At the ensemble Monte Carlo (on r2SCAN's valleys corrected by HSE06) level, Li2GeSe3 in Cc (remark: with couplings borrowed from higher states) shows an electron velocity roll-off from the peak field Ep to 2E_p of 10 %, a peak drift velocity vp of electrons of 0.47 10⁷ cm/s, an applied field needed to bring electrons to 90% of their highest drift velocity of 340 kV/cm, a μe along the field (Monte Carlo) of 25 cm2/V·s, an average carrier energy for electrons under a 100 kV/cm applied field of 0.047 eV and a transient electron drift velocity averaged over the initial 50 nm at 100 kV/cm of 0.21 10⁷ cm/s.
According to ensemble Monte Carlo (on r2SCAN's valleys corrected by HSE06), ordered BiOI₀.₅Cl₀.₅ in No. 99 has an electron velocity roll-off from the peak field Ep to 2E_p of 36 %, a peak drift velocity vp of electrons of 1.15 10⁷ cm/s, an applied field needed to bring electrons to 90% of their highest drift velocity of 200 kV/cm, a μe along the field (Monte Carlo) of 66 cm2/V·s, a threshold field Eth for peak electron velocity of 260 kV/cm and an average carrier energy for electrons under a 300 kV/cm applied field of 0.346 eV.
According to ensemble Monte Carlo (on r2SCAN's valleys corrected by HSE06), ordered In₀.₅Ga₀.₅As₀.₂₅P₀.₇₅ in No. 5 has an electron velocity roll-off from the peak field Ep to 2E_p of 32 %, a peak drift velocity vp of electrons of 2.17 10⁷ cm/s, an applied field needed to bring electrons to 90% of their highest drift velocity of 7.0 kV/cm, a μe along the field (Monte Carlo) of 4700 cm2/V·s, a threshold field Eth for peak electron velocity of 9.7 kV/cm and an average carrier energy for electrons under a 100 kV/cm applied field of 0.693 eV.
According to ensemble Monte Carlo (on r2SCAN's valleys corrected by HSE06), ordered MgIn₂Se₁.₅S₂.₅ in No. 156 has an electron velocity roll-off from the peak field Ep to 2E_p of 28 %, a peak drift velocity vp of electrons of 1.69 10⁷ cm/s, an applied field needed to bring electrons to 90% of their highest drift velocity of 54 kV/cm, a μe along the field (Monte Carlo) of 370 cm2/V·s, a threshold field Eth for peak electron velocity of 73 kV/cm and an average carrier energy for electrons under a 100 kV/cm applied field of 0.601 eV.
At the ensemble Monte Carlo (on r2SCAN's valleys corrected by HSE06) level, In4GaP5 in I-4 shows an electron velocity roll-off from the peak field Ep to 2E_p of 35 %, a peak drift velocity vp of electrons of 2.38 10⁷ cm/s, an applied field needed to bring electrons to 90% of their highest drift velocity of 9.0 kV/cm, a μe along the field (Monte Carlo) of 4300 cm2/V·s, a threshold field Eth for peak electron velocity of 12 kV/cm and an average carrier energy for electrons under a 100 kV/cm applied field of 0.842 eV.
According to ensemble Monte Carlo (on r2SCAN's valleys corrected by HSE06), AgCuCdSiTe₄ in No. 82 has an electron velocity roll-off from the peak field Ep to 2E_p of 5 %, a peak drift velocity vp of electrons of 0.82 10⁷ cm/s, an applied field needed to bring electrons to 90% of their highest drift velocity of 4.7 kV/cm, a μe along the field (Monte Carlo) of 2100 cm2/V·s, an average carrier energy for electrons under a 100 kV/cm applied field of 0.546 eV and a transient electron drift velocity averaged over the initial 50 nm at 100 kV/cm of 1.90 10⁷ cm/s.
According to ensemble Monte Carlo (on r2SCAN's valleys corrected by HSE06), tetragonal LiInO₂ has an electron velocity roll-off from the peak field Ep to 2E_p of 27 %, a peak drift velocity vp of electrons of 2.29 10⁷ cm/s, an applied field needed to bring electrons to 90% of their highest drift velocity of 400 kV/cm, a μe along the field (Monte Carlo) of 140 cm2/V·s, a threshold field Eth for peak electron velocity of 520 kV/cm and an average carrier energy for electrons under a 300 kV/cm applied field of 0.111 eV.